Simulation summary

With r2SCAN+rVV10//rev-vdW-DF2, we obtain for SiHCl(ads) → SiCl(ads) + H(ads) on the Mo(321) surface (remark: not checked against measurements) a reaction energy E_rxn, non-interacting separate adsorbates of -0.54 eV. Calculations on the reaction N-H* + MoO2Br2 → N-MoO2Br* + HBr at a full inhibitor layer of acetylacetone (enol) (bound by Hacac + NH2* → C5H7O2* + NH3; 3.4 per nm²), less one molecule per cell, on amorphous Si3N4 with surface densities of 4.3 NH2 and 4.3 NH per nm² (1.16 nm² surface unit cell) with r2SCAN+rVV10 (remark: not checked against measurements; its edge-sharing tetrahedra may be unusually reactive; one patch of a glass that a learned potential made; the slab has a lower form) yield an overall reaction energy, separated reactants to separated products of 0.55 eV. With r2SCAN+rVV10//rev-vdW-DF2, we obtain for SiClN(CH3)2* → SiN(CH3)2* + Cl* on the Si-terminated (10-11) surface of hexagonal MoSi2 (remark: not checked against measurements) a reaction energy E_rxn, non-interacting separate adsorbates of -0.34 eV. With r2SCAN+rVV10//rev-vdW-DF2, we obtain for the reaction Ru(CH3C(O)CC(CH3)O)(acac)(CO)2* → Ru(acac)(CO)2* + CH3C(O)CC(CH3)O* on Al-terminated RuAl(100) (acac: acetylacetonate) (remark: this method puts whole depositions too far uphill; a bond is so stretched that an adsorbate may be little more than its pieces) a reaction energy E_rxn, non-interacting separate adsorbates of -1.19 eV. Calculations on the reaction CFCOH* → CFCO* + H* on Ru(0001) with RPBE//rev-vdW-DF2 (remark: not checked against measurements) yield a reaction energy E_rxn, non-interacting separate adsorbates of -0.11 eV. With rev-vdW-DF2, we obtain for the reaction SiHN(C(CH3)(NCH3))(CH3)* → Me-amd* + SiH* on Ni(111) (Me-amd: N,N'-dimethylacetamidinate) (remark: not checked against measurements) a reaction energy E_rxn, non-interacting separate adsorbates of -0.04 eV. Calculations on Mo(NH2)Cl5* → Mo(HCl)(NH)Cl4* on the Mo/N-terminated β-Mo2N(001) surface with rev-vdW-DF2 (remark: this method puts whole depositions too far uphill) yield a reaction energy E_rxn, non-interacting separate adsorbates of 0.58 eV. Calculations on the reaction AsH3 → AsH2* + H* (with the H going to the surface's O, opening one of the surface's Si-O bonds) on SiO2 (amorphous, dried, strained exposed Si, 1.4 free OH/nm²) (1.45 nm² surface unit cell) with r2SCAN+rVV10 (remark: not checked against measurements; one patch of a glass that a learned potential made; the slab has a lower form) yield a ΔE, separated reactants → adsorbed products of -1.25 eV.